formula  space group  system  method  formation energy per atom [eV per atom]
Li2TaNbO6  R-3  -  revTPSS  -2.52
In<sub>2</sub>SeS  P3m1  -  PET-OMat-S+D3(BJ) (machine-learned potential)  -0.54
HfWTe<sub>4</sub>  -  2D sheet  DFT (PBE)  -0.29
Ga4B2N3As3  Cm  -  PET-MAD-S 1.6 (machine-learned potential)  0.00